compound, space group, case, theory, remark, result
the gas-phase dissociative electron attachment e⁻ + CoCp(CO)(OH2) → CoCp(OH2)⁻ (rearranged) + CO, -, -, PBE0-D3(BJ)//ωB97X-D3(BJ), not checked against measurements; a ground state's spin is unsure, thermochemical reaction threshold ΔE(0 K) 0.29 eV
β-Si₃N₄(0001) with NH₂ at 6.0 × 10¹⁴ cm⁻² and NH at 6.0 × 10¹⁴ cm⁻², -, "reaction N-ZrCl2(NH2)* + NH3 → N-ZrCl(NH2)2* + HCl (co-reactant's ligand exchange; following N-H* + ZrCl4 → N-ZrCl3* + HCl and then N-ZrCl3* + NH3 → N-ZrCl2(NH2)* + HCl; the grafted Zr is bonded to one N and three NH2 of the surface), periodic cell with a 1.50 nm² cross section", transition-state theory on RPBE//r2SCAN+rVV10, r2SCAN+rVV10 missed its lab check on barriers; the products lie above the transition state, log10 of the rate constant (s⁻¹) for reaction from the adsorbed state at 300 °C -0.4; log10 of the rate constant (s⁻¹) for reaction from the adsorbed state at 400 °C 1.3
orthorhombic Hf0.5Zr0.5O2 between W(001) electrodes with 6.0 more O per nm², -, "O atom (bonded to 1 Al at 1.84 Å, 2 Zr at 2.12 to 2.29 Å and 1 W at 2.31 Å; bonded to the added Al; 1.4 Å outside the electrode's outer plane that the polarization points towards) at Al on W's site (0.6 Å outside the electrode's outer plane that the polarization points towards) in a stack", DFT-r2SCAN, "one small model of the interface; the stack has a lower, rebuilt form", Bader charge on O in the ground state -1.46 e
bare AlN(10-10), -, "surface Al atom (bonded to 3 N, and to Cl of the adsorbate; 0.1 Å below the adsorbate-free surface's top heavy atom) beside intact adsorbed Cl2, coverage 1.08 per nm²", r2SCAN on r2SCAN+rVV10 geometries, "at best metastable, as a reacted form is lower", "Bader charge on Al in the ground state 2.40 e; Al Bader charge (core-hole state, incl. hole charge) 2.65 e"
cubic SrTiO₃ (Pm-3m) containing 1.0×10²¹ cm⁻³ substitutional Si on Ti sites (6.25% site fraction), -, "non-SOC calculation, ordered array of neutral impurities, host at its undoped r2SCAN lattice constants", LAK on r2SCAN geometries, not checked against measurements, doping-induced shift of the lowest sublevel of the split valence band edge -0.041 eV; spectral weight of the lowest sublevel of the split valence band edge 14 %; doping-induced shift of the second-lowest sublevel of the split valence band edge 0.080 eV; VBM spectral weight (second split component from the bottom) 84 %
5-layer stack of InSe in AbbA BccB CaaC BccB CaaC stacking, -, "anion positions in capital letters, lowest atomic plane first", HSE06 on r2SCAN+rVV10 geometries, not checked against measurements, calculated bandgap 1.43 eV
zinc-blende GaAs, -, "N–Te defect pair (N(As)–Te(As)), charge +1, atom: Ga with 1 N at 2.03 Å, 2 As at 2.48 Å and 1 Te at 2.74 Å, 2.0 Å from the defect", r2SCAN ΔSCF, "such values missed their lab check, which had only other elements; one k-point can split like atoms by about 0.3 eV", ΔE_B(Ga 2p) relative to the perfect crystal 0.75 eV; initial-state contribution to the Ga 2p core-level shift relative to the perfect crystal 0.63 eV; final-state contribution to the Ga 2p core-level shift relative to the perfect crystal 0.12 eV
silicon (100)-(2×1) with a single fluorine on each dimer atom, -, "etch step Cl(g) → Cl (on its neighbour Si), with none of the surface's bonds parted (the first reaction of Cl• near the Si-Si back bond of (*Si)2SiF2; once the site has reacted with 1 F2), lateral cell area of 1.18 nm²", r2SCAN+rVV10, the path was followed in a higher electronic state; without the halogen atom's spin-orbit coupling, difference in zero-point vibrational energy between the product and the separated reactants 0.01 eV
α-cristobalite SiO₂(101) with 4.9 single Si-OH groups per nm², -, "reaction O-Mn(EtCp)* + H2S → O-Mn(SH)* + EtCpH (co-reactant's ligand exchange; following O-H* + Mn(EtCp)2 → O-Mn(EtCp)* + EtCpH; the grafted Mn is bonded to one O and one OH of the surface), 1.63 nm² slab cell", ωB97M-V//r2SCAN+rVV10, not checked against measurements, "energy of adsorption before reaction, with negative values for bound states -0.49 eV; energy of reaction between isolated reactants and isolated products 0.26 eV; energy of reaction from isolated reactants to isolated products, at the best site identified 0.03 eV; reaction energy excluding product desorption (separated reactants to adsorbed products) -0.63 eV; energy cost of desorbing the gaseous product from the surface 0.89 eV"
gaseous Ti(CH2tBu)Cl3⁺, -, "doublet, cation of: trichloro(neopentyl)titanium", ωB97X-D3(BJ), the ion is at best metastable, zero-point vibrational energy 4.154 eV
amorphous Ga-Zn oxide (Ga:Zn = 1:5), -, "O atom (bonded to 4 Zn; 3.23 Å from the defect) at an O vacancy with one H 2.3 Å away (charge -1; as H on metal; the missing O was bonded to 1 Ga and 3 Zn; the metals nearest to the vacant site are Zn at 1.3 Å, Ga at 1.5 Å, Zn at 2.0 Å, Zn at 2.4 Å and Zn at 3.5 Å)", LAK on r2SCAN geometries, "such values missed their lab check; a learned potential made the glass; metals trap two of the electrons, and in HSE06 such forms are almost never as stable as charge +1; the sign means little, as η is near 1", C_Q(¹⁷O) -1.63 MHz
C-type Dy₂O₃, -, Au in an interstitial position, DD-RSH-CAM, a lower state may be missing; the carriers may be the host's own; a further charge may be stable; this method missed its lab check, lower end of the stable charge-state range -1 e
reaction AlCpCl2* → AlCl2* + (Cp)* on Al-terminated Ni2Al3(10-11), -, -, RPBE//rev-vdW-DF2, -, energy barrier for the surface reaction from the adsorbed initial state 0.54 eV; transition-state energy referenced to the vapour-phase reactant -0.92 eV
"Y₂O₃(111) (bixbyite, hydroxylated, bridging OH: 3.1 nm⁻²)", -, "C atom (in C2H6In; bonded to 3 H and In; C-In 2.18 Å) of the adsorbed product of the step O-H* + InMe3 → O-InMe2* + CH4, at a coverage of 0.52/nm²", r2SCAN+rVV10, the product may have lower forms, C-H bond distance 1.09 Å; z − z(top heavy atom of the adsorbate-free surface) 2.5 Å
ordered Hf₀.₅Zr₀.₅O₂, No. 7, "N–Si defect pair (N(O)–Si(Hf)), polar orthorhombic phase, Hf and Zr in alternate (001) planes, charge +2, spin 1/2, on the O site with 2 Hf and 2 Zr at a mean 2.19 Å, about C1 symmetry, nucleus: N with 1 O at 1.36 Å, 1 Si at 1.81 Å and 1 Zr at 2.39 Å, part of the defect and with the most spin", DD-PBE0 on HSE06 geometries, "the sign means little, as η is near 1", C_Q(¹⁴N) 4.87 MHz
AlAs, No. 216, "recoiling As atom, PKA bonded to 4 Al, 144-atom supercell, T = 0 K, recoil about 3° off [111] and 68° from the direction to a bonded neighbor, impact parameter 2.1 Å with the Al atom 4.2 Å ahead", r2SCAN molecular dynamics, not checked against measurements, stored energy E_stored of the relaxed displacement damage from a primary knock-on atom of 14.3 eV 5.15 eV; stored energy E_stored of the relaxed displacement damage from a primary knock-on atom of 17.2 eV 7.83 eV